Calculated properties

Crystal & System & Method & Remark & Result \\
\hline
pristine p(2×2)-reconstructed Ge(100) with buckled dimers & Zr atom (in C9H17N2Zr; bonded to 2 N and 5 C, and to Ge of the surface) of the adsorbed product of the step ZrCp(NMe2)3 → Zr(C5H5)(NMe2)2* + NMe2*, coverage 0.78 per nm² & r2SCAN ΔSCF on r2SCAN+rVV10 geometries & not checked against measurements; the product may have lower forms; less sure, as electrons probably drifted into a level that the hole pulls down; less sure for a transition metal in a compound & ΔE$_{B}$(Zr 3d5/2) referenced to Zr bonded to 3 N and 5 C in gas-phase CpZr(NMe2)3 0.10 eV; final-state (screening) part of the Zr 3d5/2 shift (relative to Zr bonded to 3 N and 5 C in gaseous ZrCp(NMe2)3) -2.05 eV \\
surface-hydroxylated anatase TiO$_{2}$(001) (4.7 OH_t/nm²) & Zr atom (in C6H18N3Zr; bonded to 3 N, and to 3 O of the surface) of the adsorbed product of the step O-H* + Zr(NMe2)4 → O-Zr(NMe2)3* + HNMe2, coverage 0.78 per nm² & r2SCAN ΔSCF on r2SCAN+rVV10 geometries & not checked against measurements; the real surface's full reconstruction is left out; the product may have lower forms; less sure for a transition metal in a compound & Zr 3d5/2 binding energy shift referenced to Zr bonded to 4 N in gas-phase tetrakis(dimethylamido)zirconium 1.42 eV; initial-state part of the Zr 3d5/2 shift (relative to Zr bonded to 4 N in gaseous Zr(NMe2)4) 2.48 eV; final-state (screening) part of the Zr 3d5/2 shift (relative to Zr bonded to 4 N in gaseous Zr(NMe2)4) -1.06 eV \\
pristine (-111) facet of m-ZrO$_{2}$ & surface Zr atom (bonded to 6 O, and to I of the adsorbate; 1.3 Å below the adsorbate-free surface's top heavy atom) beside reacted HI (split into I (on Zr) and H (on O)), coverage 0.75 per nm² & HSE06 ΔSCF on r2SCAN+rVV10 geometries & its lab check passed, but had no case like this; other products may be lower; less sure for a transition metal in a compound & Zr 3d5/2 CLS relative to the substrate component -0.06 eV \\
hydroxylated alpha-phase Al$_{2}$O$_{3}$ (0001) with 15.3 × 10¹⁴ bridging OH groups per cm² & Zr atom (in a molecule with no bond to the surface; bonded to 3 N and 5 C) of intact adsorbed ZrCp(NMe2)3, coverage 0.73 per nm² & HSE06 ΔSCF on r2SCAN+rVV10 geometries & not checked against measurements; less sure for a transition metal in a compound & ΔE$_{B}$(Zr 3d5/2) referenced to Zr bonded to 3 N and 5 C in gas-phase CpZr(NMe2)3 -0.87 eV \\
TMS-functionalized α-cristobalite SiO$_{2}$(101) with 2.4 O-TMS and 2.4 OH per nm² & Zr atom (in a molecule with no bond to the surface; bonded to 3 N and 5 C) of intact adsorbed ZrCp(NMe2)3, coverage 0.61 per nm² & PBEsol ΔSCF on r2SCAN+rVV10 geometries & not checked against measurements; one of several forms of this termination; less sure for a transition metal in a compound & ΔE$_{B}$(Zr 3d5/2) referenced to Zr bonded to 3 N and 5 C in gas-phase CpZr(NMe2)3 -0.76 eV \\
pristine (-111) facet of m-HfO$_{2}$ & Zr atom (in C6H18N3Zr; bonded to 3 N, and to 3 O of the surface) of the adsorbed product of the step Zr(NMe2)4 → Zr(NMe2)3* + NMe2*, coverage 0.76 per nm² & r2SCAN ΔSCF on r2SCAN+rVV10 geometries & not checked against measurements; the product may have lower forms; less sure for a transition metal in a compound & Zr 3d5/2 binding energy shift referenced to Zr bonded to 4 N in gas-phase tetrakis(dimethylamido)zirconium 1.09 eV; initial-state part of the Zr 3d5/2 shift (relative to Zr bonded to 4 N in gaseous Zr(NMe2)4) 1.99 eV; final-state (screening) part of the Zr 3d5/2 shift (relative to Zr bonded to 4 N in gaseous Zr(NMe2)4) -0.90 eV \\